Computed values

Q: What does r2SCAN meta-GGA give for sigma-5 (210)[001] symmetric tilt grain boundary in fcc Cu with F impurity (substituting on the most open Cu site, one solute atom per 0.86 nm²) (remark: this method missed its lab check; the solute relaxes over 1 Å off that site)?
A: The energy change on moving the solute from a substitutional site in bulk Cu to the segregation site is -0.50 eV.